Simulation summary

a 2-atom Au cluster on monolayer MoS2, lowest form found, unreacted with the surface by rev-vdW-DF2 (remark: the same calculation in r2SCAN+rVV10 missed its lab check) -> per-atom dissociation energy of the supported cluster into isolated adatoms 0.94 eV, E_(N−1) + E1 − EN (adsorbed clusters and isolated adatom) 1.89 eV, formation energy per atom with respect to bulk metal 1.52 eV, E_bind per atom, free-atom reference (positive = stable) 1.85 eV
reaction MoH2(Cp)* → MoH(Cp)* + H* on Si-terminated hexagonal MoSi2(10-11) by optB88-vdW//rev-vdW-DF2 (remark: this method puts whole depositions too far uphill) -> ΔE_rxn (species adsorbed separately) -0.25 eV
a-InGaZnO4 model prepared by cooling at 3 K/ps, O atom (bonded to 2 Ga and 1 Zn; 3.18 Å from the defect) at an O vacancy holding one H (charge +1; as H on metal; the missing O was bonded to 2 Ga and 1 Zn; nearest metals Ga at 1.8 Å, Ga at 2.0 Å, Zn at 2.7 Å, Zn at 2.9 Å and Zn at 3.2 Å) by r²SCAN (remark: such values missed their lab check; a learned potential made the glass) -> NQCC C_Q for ¹⁷O 4.58 MHz, quadrupolar asymmetry parameter ηQ 0.60
gas-phase reaction Hf(NMe2)3(OEt) → Hf(NMe2)3 + OEt by r2SCAN-D4//PBE0-D3(BJ) (remark: not checked against measurements) -> bond dissociation enthalpy, ΔH_298 477.8 kJ/mol
reaction Ru(Me-amd)(CO)* → Ru(CO)* + Me-amd* on Ru(10-11), Me-amd: N,N'-dimethylacetamidinate by rev-vdW-DF2 -> breaking Ru-N bond distance at the TS 2.97 angstrom, magnitude of the TS imaginary frequency with the slab atoms held fixed 118 cm-1, q_Bader(ads) at the TS -0.81 e, ΔZPE‡ (forward) -0.04 eV
SiH2N(C(CH3)(NCH(CH3)2))(CH(CH3)2)* → iPr-amd* + SiH2* on the Ni-terminated δ-Ni2Si(100) surface (axes b < a < c), iPr-amd: N,N'-diisopropylacetamidinate by optB88-vdW//rev-vdW-DF2 (remark: not checked against measurements) -> ΔE_rxn (species adsorbed separately) 0.10 eV
Bi_3 on 2D hexagonal BN (monolayer), unreacted adsorbed state by r2SCAN+rVV10 (remark: this method missed its lab check) -> energy of the heaped or upright form less the flat-lying form 0.13 eV
gaseous BMe3(CO) by PBE0-D3(BJ) -> permanent dipole moment 1.05 D, orbital energy of the HOMO -8.32 eV, calculated frontier orbital energy gap 7.04 eV, vibrational zero-point energy 324.1 kJ/mol, standard entropy S° at 298 K 355 J/(mol K), harmonic wavenumber of the strongest infrared band 2218 cm-1